DFT results

Crystal; Symmetry; Case; Functional; Remark; Result
Sc3RhGaAl2SnGe; Pm; -; rev-vdW-DF2; doubtful: it includes the strain energy of another functional's geometry; formation energy from the elements -0.73 eV atom⁻¹
Ta4Nb2V; P2_1/m; -; PET-OMat-S (machine-learned potential); -; formation energy from the elements 0.03 eV atom⁻¹
ScInO3; R3; -; HSE12s; -; "calculated widest gap in the density of states around EF 5.054 eV; calculated E_gap (HOMO-LUMO) 5.054 eV"
A15 Ti3Au; -; Fe-for-Ti substitution, 1 out of 24; AM05; doubtful: it includes the strain energy of another functional's geometry; substitutional energy 0.49 eV
CaScSe2; R-3m; -; MACE-MPA-0 (machine-learned potential); -; formation energy from the elements -1.78 eV atom⁻¹
A15 V3Sb; -; Bi-for-Sb substitution, 1 out of 8; HSE; -; substitutional energy 1.49 eV
ScHfRuCo; F-43m; (110) facet, slab thickness = 8.9 Å; vdW-DF3-opt1; -; density of states N(E) averaged over approximately EF ± 0.2 eV 0.786 states/eV per atom
MoGeSi; P4/mmm; Mn substituting for Mo (next to 8 Ge and 2 Si), 1 in 8; r²SCAN; -; "density of states N(E) averaged over approximately EF ± 0.4 eV 0.182 states/eV per atom; spin polarisation of the electronic states near the Fermi level 7.64 %; total spin moment ms of the cell 1.073 μ_B; maximum spin magnetic moment on a single atom 1.955 μ_B"